First-principles data

MgO in Fm3̄m, (110) slab, 13.5 Å thick layer
functional: PBEsol+D3(BJ)
remark: doubtful: it includes the strain energy of another functional's geometry
specific surface energy: 2.83 J/m²
observed: MgO (Fm-3m): mean surface energy = 0.957 J/m² (surface free energy, from surface enthalpy and entropy, powder heat capacity calorimetry)

RbSmS₂ in R3̄m, (112̄0) slab, 6.2 Å thick layer
functional: MACE-MPA-0 (machine-learned potential)
specific surface energy: 0.65 J/m²